Calculated properties

Crystal; Space group; Case; Theory; Remark; Result
Ti3W2Rh; I4/mmm; I4/mmm order with 56% unlike pairs; PET-MAD-S 1.6 (machine-learned potential); -; energy relative to the P4/mmm ordering 21.89 meV per atom
CaY2Au2AgIn3; #44; -; HSE06; doubtful: it includes the strain energy of another functional's geometry; enthalpy of formation -0.7 eV per atom